Calculated properties

When an O atom (bonded to 1 In, 1 Ga and 1 Zn; 3.29 Å from the defect) at an O vacancy (charge 0; the missing O was bonded to 2 In, 1 Ga and 1 Zn; nearest metals Zn at 1.5 Å, In at 1.9 Å, Ga at 2.1 Å, In at 3.0 Å and Ga at 3.6 Å) in amorphous phase of InGaZnO4 (3 K/ps quench) is calculated with r²SCAN (remark: not checked against measurements; a learned potential made the glass; includes a lasting rearrangement of the glass; with the core hole its sign may differ), the O 1s binding energy shift in the initial-state approximation, relative to the O mean in the pristine film is 0.36 eV and the initial-state O 1s core-level binding energy shift relative to the same atom in the defect-free structure is 0.05 eV.